Computed values

## La8PtSn2 in #12
r²SCAN results
modulus of elasticity in shear: 13.1 GPa
E-modulus: 35.5 GPa
Poisson's ratio: 0.35
volumetric mass density: 7.12 g cm⁻³
bulk modulus (K): 37.5 GPa
universal elastic anisotropy index: 3.2

## LaZn4Ga2 in #65
r²SCAN results
modulus of elasticity in shear: 42.9 GPa
E-modulus: 109 GPa
Poisson's ratio: 0.27
volumetric mass density: 7.12 g cm⁻³
bulk modulus (K): 80.7 GPa
universal elastic anisotropy index: 0.59

## Ag5Cl5F2 in C2/m
r²SCAN results
modulus of elasticity in shear: 8.7 GPa
E-modulus: 23.9 GPa
Poisson's ratio: 0.37
volumetric mass density: 5.05 g cm⁻³
bulk modulus (K): 24.5 GPa
universal elastic anisotropy index: 2.8

## chalcopyrite BeGeP2
r²SCAN results
modulus of elasticity in shear: 70.9 GPa
E-modulus: 169 GPa
Poisson's ratio: 0.19
volumetric mass density: 3.41 g cm⁻³
bulk modulus (K): 91.1 GPa
universal elastic anisotropy index: 0.26